{"formula": "zirconium(IV) silicate", "case": "(001)-oriented slab, approximately 8 Å thick, with S on the outermost O sites", "xc": "LDA", "CBM depth below vacuum [eV]": 4.84}
{"formula": "lithium metagermanate", "sg": "Cmc21, no. 36", "case": "(100) surface plane, 14.5 Å thick film", "xc": "PBE+D3(BJ)", "CBM depth below vacuum [eV]": 2.15}
{"formula": "CaMg2Sb2 (calcium magnesium antimonide)", "sg": "P-3m1, no. 164", "case": "(0001) surface plane, 22.4 Å thick film", "xc": "PBE+D3(BJ)", "CBM depth below vacuum [eV]": 2.79}
{"formula": "LaCuO2 (lanthanum copper oxide)", "case": "(11-20)-oriented slab, ~8 Å thick", "xc": "PBE", "CBM depth below vacuum [eV]": 1.59}